First-principles data

With RPBE//r2SCAN+rVV10, we obtain for S-covered TiN(100) at a coverage of 11.2 S atoms/nm², starting from the clean surface (simulation cell with a 0.71 nm² cross-section parallel to the surface) (remark: a rebuilt layer, which a real surface needn't reach) a Φ of 5.90 eV and a change in work function from the unmodified surface of 3.27 eV.